According to LDA, Pt3Zn3Sn2 [Pmm2, No. 25] (-1% uniaxial strain parallel to [100]) has a density of states within about 0.2 eV of the Fermi energy of 0.324 states/eV per atom.

At the SevenNet-l3i5 (machine-learned potential) level, ZrN [P63/mmc] (-1% uniaxial strain along [1-100]) (remark: without LO-TO splitting) shows an ω_max(Γ) of 739 1/cm.

According to GFN1-xTB (tight binding), ordered Hf0.25Ti0.75O2 [C2/m, No. 12] (applied [100]–[010] shear of +1.5%) (remark: doubtful) has an electron effective mass m* of 1.31 m₀.

According to PBEsol, half-Heusler IrMnSb (+2.25% biaxial strain in (111), no Poisson relaxation) has a magnetization M of 1.03 μ_B/atom. Experimentally, unstrained IrMnSb (C1_b half-Heusler, F-43m) has a saturation moment per atom of 1.27 μB.

According to PBEsol, Ni3In2Bi2 [C2/m] (+3% biaxial strain in the (100) plane) has a density of states within about 0.2 eV of the Fermi energy of 0.558 states/eV per atom, a strain energy of 11.81 meV per atom and an average in-plane stress (tensile positive) of 3.195 GPa.

According to PBEsol, scheelite SrWO4 [I4_1/a, No. 88] (biaxial ε∥ = -4.5%, (001) plane) has a directional harmonic mean hole mass ⟨1/mh*⟩⁻¹ of 2.116 m₀, a strain energy of 31.95 meV per atom and an average in-plane stress (tensile positive) of -8.125 GPa.

At the r2SCAN level, Sc4Al3N7 [C2/m, No. 12] shows an avg. NN distance at the Al site (6 neighbors) of 2.110 Å.

According to PBEsol, GaScO3 [R3m] (on the lattice of GaAlO3) has a low-frequency dielectric constant of 14.4.

According to PBE, a two-dimensional structure of ZrSn3S8 (uniaxial ΔL/L0 = +0.75% along the in-plane direction orthogonal to a shortest lattice vector) has an electron affinity (EA) of 5.91 eV.

According to GFN1-xTB (tight binding), Ge4Si3C [Pm, No. 6] (remark: doubtful: it relaxed to a cell whose proportions differ from the given one's by over 8%) has a cell volume per atom of 20.5 Å³/atom.

At the RPBE level, Co2AgCu3 [Pm, No. 6] (constrained to the Pt2AgCu3 lattice) shows a calculated band gap of 0.00 eV.

According to PBEsol, CdZn6O7 [Imm2, No. 44] has a calculated band gap of 0.34 eV.